DFT results

Q: What does hybrid DFT (HSE06) give for Cs2Na2TiTe4 [C222]?
A: The formation enthalpy is -1.1 eV per atom.